Computed values

monoclinic MgZnBe2Te4 [#10] | r2SCAN | mass density 5.05 g/cm³ | energy relative to the most stable decomposition products 140 meV atom⁻¹ | energy of cohesion 2.98 eV atom⁻¹
cubic HfTiIr6 [#225] | r2SCAN | mass density 19.33 g/cm³ | energy relative to the most stable decomposition products 18 meV atom⁻¹ | energy of cohesion 7.52 eV atom⁻¹ | N(E_F) 0.66 per eV per atom
triclinic KTaSiO5 [#2], spin-restricted | r2SCAN | mass density 5.43 g/cm³ | energy of cohesion 6.40 eV atom⁻¹
tetragonal CsCaAs [#129] | r2SCAN+rVV10 | formation energy from the elements -1.08 eV atom⁻¹